First-principles data

With r2SCAN+rVV10, we obtain for SiMe3(OH) adsorbed on Ir(111), with a quarter layer of O in fcc hollows (2×2) (0.98 intact molecules per nm²) a Q_Bader(adsorbate), net of 0.13 e and a ΔΦ of -1.09 eV. With r2SCAN+rVV10, we obtain for W(NtBu)2(NMe2)2 adsorbed on bare α-quartz SiO2(0001), closed by siloxane bridges (0.70 intact molecules per nm²) a Q_Bader(adsorbate), net of 0.03 e and an adsorption-induced vacuum level shift of -0.07 eV. With rev-vdW-DF2, we obtain for SiI(CH3)2 on Mo(110) (remark: some starts fell apart, so it may be short-lived) an adsorbate net charge from Bader charge analysis of -0.43 e, a work function shift on adsorption at 1 adsorbate per 1.12 nm² of -0.24 eV and a highest harmonic wavenumber of the adsorbate of 3013 cm^-1. With rev-vdW-DF2, we obtain for cyclo-CH2CH2CH2CH2CH2CH adsorbed on Rh(111) an adsorbate net charge from Bader charge analysis of -0.03 e, a work function shift on adsorption at 1 adsorbate per 1.01 nm² of -0.88 eV and a highest harmonic wavenumber of the adsorbate of 2969 cm^-1. With r2SCAN+rVV10, we obtain for SiH2(NHtBu)2 adsorbed on Ru(0001), with a quarter layer of O in hcp hollows (2×2) (coverage 0.57 per nm², intact) (remark: at best metastable, as a reacted form is lower in r2SCAN+rVV10) a Q_Bader(adsorbate), net of 0.20 e and a ΔΦ of -0.80 eV. Calculations on adsorption system of HCl on hydroxylated Al2O3(0001) (α phase), 15.3 bridging OH nm^-2 (0.73 intact molecules per nm²) with r2SCAN+rVV10 (remark: at best metastable, as a reacted form is lower in r2SCAN+rVV10) yield a Q_Bader(adsorbate), net of -0.08 e and an adsorption-induced vacuum level shift of 0.70 eV.